Computed values

## Pt2 Sc1 Ti1 [Cmcm]
r²SCAN results
V/N: 17.2 Å^3/atom

## Ca3 Nb1 O5 [P2_1/c]
r²SCAN results
V/N: 13.0 Å^3/atom

## CoGeMoSe6 [P1]
r2SCAN+rVV10 results
V/N: 22.6 Å^3/atom

## Be1 Cr2 N3 [Cmc2_1]
GGA-PBEsol results
magnetic moment per atom: 0.00 μB/atom

## Cd1 Fr4 Po4 Sr1 [I222]
r2SCAN+rVV10 results
signed distance to the hull of all other phases (positive above): 47 meV per atom

## I2 In1 [Pnna]
HSEsol results
calculated minimum vertical gap between the valence and conduction bands: 2.29 eV
calculated density: 4.86 g/cm^3
signed distance to the hull of all other phases (positive above): -14 meV per atom
lab value: density 4.71 g/cm³ (298 K)

## TaVFe4 [F-43m]
r²SCAN results
largest atomic magnetic moment: 2.23 Bohr magnetons
magnetization: 0.85 T
abs((N_↑ − N_↓)/(N_↑ + N_↓)) at EF: 36 %
FM stabilisation energy against the most favourable competing order: -5 meV per magnetic atom

## Mo2 V1 [C2/m]
r²SCAN results
calculated density: 9.09 g/cm^3
signed distance to the hull of all other phases (positive above): 8 meV per atom
cohesive energy of the solid: 5.43 eV atom⁻¹
electronic DOS g(EF): 0.54 per eV per atom